Calculated properties

With DD-r2SCAN, we obtain for a Zr dopant on a Si site adjacent to an O interstitial in α-quartz silica (lowest-energy configuration for each charge state) (remark: not checked against measurements) a transition level above valence band (0/-1) of 5.29 eV, a pressure coefficient of the transition level's height above the valence band (0/-1) of 7 meV/GPa and a pressure coefficient of the transition level's depth below the conduction band (0/-1) of 122 meV/GPa.
With DD-r2SCAN, we obtain for a S dopant on an O site in monoclinic gallium oxide (3-fold Ga-coordinated O site, mean distance 1.91 Å, total magnetic moment 1 μB for q = +3 and 0 μB for q = +2) (remark: one charge is never the lowest (negative U)) a transition level above valence band (+3/+2) of 1.21 eV and a transition level below conduction band (+3/+2) of 4.33 eV.
With HSEsol, we obtain for a Nb dopant on a Ga site in GaN (gallium nitride) (lowest-energy configuration for each charge state) (remark: not checked against measurements) a transition level above valence band (+2/+1) of 2.36 eV, a pressure coefficient of the transition level's height above the valence band (+2/+1) of -3 meV/GPa and a pressure coefficient of the transition level's depth below the conduction band (+2/+1) of 40 meV/GPa.
With DD-r2SCAN, we obtain for an oxygen–zirconium divacancy in HfZrO4 (HZO) (Pc, No. 7) (1Hf+2Zr-coordinated O site (mean 2.11 Å), net spin polarization 1 μB in the +1 charge state and 0 μB in the 0 charge state, +1 state taken in its metastable configuration) a transition level above valence band (+1/0) of 1.34 eV and a transition level below conduction band (+1/0) of 4.99 eV.
With DD-RSH-CAM, we obtain for a C dopant on a B site in Al7BN8 (Cm, No. 8) (alloy with an ordered atomic arrangement) (remark: a charge may not be stable; the carriers may be the host's own; this method missed its lab check) a transition level above valence band (-2/-3) of 5.81 eV and a transition level below conduction band (-2/-3) of 0.08 eV.
Calculations on a Ga dopant on an Al site adjacent to a vacancy on the O sublattice in α-alumina (R-3c, No. 167) (net spin moment: 1 μB for charge +1, 0 μB for charge 0) with r2SCAN meta-GGA (remark: one charge is never the lowest (negative U); this method missed its lab check) yield a transition level above valence band (+1/0) of 2.43 eV and a transition level below conduction band (+1/0) of 4.73 eV.
With G0W0 from r2SCAN + r2SCAN relaxation energies, we obtain for a vanadium dopant on a Ti site in rhombohedral barium titanate (remark: less sure for a partly filled d or f shell; the host's gap is unsure; not converged with the cell's size; not checked against measurements) a transition level above valence band (+1/0) of 2.45 eV.
With HSE06 hybrid DFT, we obtain for a S dopant on an O site adjacent to a Sn dopant on a Hf site in m-hafnium oxide (lowest-energy configuration for each charge state) (remark: its two charges lie on unlike sites or axes; not checked against measurements) a transition level above valence band (+2/0) of 1.80 eV, a pressure coefficient of the transition level's height above the valence band (+2/0) of 5 meV/GPa and a pressure coefficient of the transition level's depth below the conduction band (+2/0) of -4 meV/GPa.
Calculations on a vacancy of Zn in ZnTe (F-43m) (in its lowest form at each charge) with HSE06 hybrid DFT (remark: the spin is unsure; not checked against measurements) yield a transition level above valence band (0/-1) of 0.38 eV, a pressure coefficient of the transition level's height above the valence band (0/-1) of -107 meV/GPa and a pressure coefficient of the transition level's depth below the conduction band (0/-1) of 216 meV/GPa.
With DD-RSH-CAM, we obtain for a Ta dopant on a Ga site in AlGaSb2 (P-4m2, No. 115) (alloy with an ordered atomic arrangement) (remark: spin-orbit coupling matters here, and is left out; less sure for a partly filled d or f shell) a transition level above valence band (+1/0) of 0.18 eV and a transition level below conduction band (+1/0) of 0.98 eV.
Calculations on interstitial Ru in ZrSiO4 (I41/amd) with DD-RSH-CAM (remark: a lower state may be missing; less sure for a partly filled d or f shell; this method missed its lab check) yield a transition level above valence band (+4/+3) of 1.41 eV, a transition level below conduction band (+4/+3) of 6.59 eV, a transition level above valence band (+3/+2) of 2.78 eV, a transition level below conduction band (+3/+2) of 5.22 eV, a transition level above valence band (+2/+1) of 5.11 eV and a transition level below conduction band (+2/+1) of 2.89 eV.
With rev-vdW-DF2, we obtain for Nb substituting for W next to F substituting for S in free-standing single-layer 2H-WS2 (remark: such values missed their lab check) a transition level above valence band (0/-1) of 1.93 eV, a transition level below conduction band (0/-1) of -0.07 eV and a transition level relative to the vacuum level (0/-1) of -4.00 eV.
With r2SCAN meta-GGA, we obtain for a Zn dopant on a Ti site in anatase titanium dioxide (net spin moment: 1 μB for charge -1, 0 μB for charge -2) (remark: one charge is never the lowest (negative U); this method missed its lab check) a transition level above valence band (-1/-2) of 0.30 eV and a transition level below conduction band (-1/-2) of 2.22 eV.
With HSE06 hybrid DFT, we obtain for an Ir dopant on a Zr site in monoclinic zirconia (P21/c, No. 14) (net spin moment: 4 μB for charge +3, 3 μB for charge +2) (remark: the spin is unsure; the host itself traps this carrier about as well) a transition level above valence band (+3/+2) of 0.29 eV and a transition level below conduction band (+3/+2) of 5.00 eV.
Calculations on an interstitial Ta atom in MgO2Zn (Pmc21, No. 26) (alloy with an ordered atomic arrangement) with HSE06 hybrid DFT (remark: a lower state may be missing; spin-orbit coupling matters here, and is left out; less sure for a partly filled d or f shell; the host's gap may be too narrow; this method missed its lab check) yield a transition level above valence band (+3/+1) of 3.32 eV and a transition level below conduction band (+3/+1) of 0.54 eV.
Calculations on substitutional Li in diamond (carbon) (net spin moment: 2 μB for charge -1, 1 μB for charge -2) with HISS (remark: this method missed its lab check) yield a transition level above valence band (-1/-2) of 3.68 eV and a transition level below conduction band (-1/-2) of 2.34 eV.
Calculations on Ga on Si's site next to Ga on Si's site in 4H-SiC (P63mc) (in its lowest form at each charge) with r2SCAN meta-GGA (remark: the pair may not be bound; not checked against measurements) yield a transition level above valence band (-1/-2) of 0.86 eV, a pressure coefficient of the transition level's height above the valence band (-1/-2) of 4 meV/GPa and a pressure coefficient of the transition level's depth below the conduction band (-1/-2) of -2 meV/GPa.
Calculations on interstitial K in rutile GeO2 (P42/mnm) with DD-RSH-CAM + a hydrogenic model with r2SCAN's band mass (remark: a lower state may be missing; the host's gap may be too wide; this method missed its lab check) yield a transition level above valence band (+1/0) of 5.17 eV and a transition level below conduction band (+1/0) of 0.02 eV.
With DD-r2SCAN, we obtain for a B dopant on a Be site adjacent to an interstitial H atom in α-beryllium oxide (lowest-energy configuration for each charge state) (remark: the pair may not be bound; not checked against measurements) a transition level above valence band (+2/0) of 5.72 eV, a pressure coefficient of the transition level's height above the valence band (+2/0) of 3 meV/GPa and a pressure coefficient of the transition level's depth below the conduction band (+2/0) of 48 meV/GPa.
Calculations on a Li dopant on a Zn site adjacent to a Sn dopant on an In site in InGaZnO4 (IGZO) (P2/m, No. 10) (cation-ordered model, 6-fold O-coordinated In site, mean neighbour distance 2.19 Å, spin moment 2 μB at charge +2 and 1 μB at charge +1) with HSE06 hybrid DFT (remark: the pair isn't bound at some charges; one charge would lose its carrier to a band) yield a transition level above valence band (+2/+1) of -0.04 eV and a transition level below conduction band (+2/+1) of 3.06 eV.
Calculations on a Re dopant on a B site in cubic boron arsenide with HSE06 hybrid DFT (remark: spin-orbit coupling matters here, and is left out; less sure for a partly filled d or f shell; a charge may not be stable) yield a transition level above valence band (0/-1) of 1.81 eV and a transition level below conduction band (0/-1) of 0.02 eV.
Calculations on a Ti dopant on an As site in alpha-arsenic telluride (C2/m, No. 12) (4i lattice site, nearest-neighbour shell of 6 Te atoms, mean separation 2.87 Å) with HSE06 hybrid DFT (remark: spin-orbit coupling matters here, and is left out; less sure for a partly filled d or f shell; this method missed its lab check) yield a transition level above valence band (+1/0) of 0.31 eV and a transition level below conduction band (+1/0) of 0.42 eV.
With HSE06 hybrid DFT, we obtain for a Nb dopant on a Ca site in fluorite calcium fluoride (remark: less sure for a partly filled d or f shell; the host's gap may be too narrow) a transition level above valence band (+3/+2) of 3.48 eV, a transition level below conduction band (+3/+2) of 5.96 eV, a transition level above valence band (+2/+1) of 4.68 eV, a transition level below conduction band (+2/+1) of 4.76 eV, a transition level above valence band (+1/0) of 8.08 eV and a transition level below conduction band (+1/0) of 1.37 eV.
Calculations on an interstitial Ni atom in MgSe4Zn3 (P-43m, No. 215) (alloy with an ordered atomic arrangement) with r2SCAN with HSE06 band edges (remark: a lower state may be missing; less sure for a partly filled d or f shell; the host's gap may be too narrow) yield a transition level above valence band (+2/+1) of 0.47 eV, a transition level below conduction band (+2/+1) of 2.17 eV, a transition level above valence band (+1/0) of 1.51 eV and a transition level below conduction band (+1/0) of 1.13 eV.